Q: What does the study of doping limits (r2SCAN, against HSE06's band edges) give for TiNb3O6 in R-3, #148?
A: The n-type pinning energy below the CBM is -0.36 eV and the Fermi-level limit for hole doping, measured upward from the top of the valence band is -0.13 eV.

Task: estimate the r²SCAN result for Li2Rh2C in P4/mmm, #123.
Answer: modulus of rigidity 60 GPa and Young's modulus 155 GPa

Task: estimate the r2SCANh result for ilmenite-type MgSnO3 in R-3.
Answer: E_f -2.3 eV/atom

Q: What does r2SCAN+rVV10 give for the (11-1) surface of Pb2MoO5 in C2/m?
A: The surface energy γ is 0.4 J m⁻².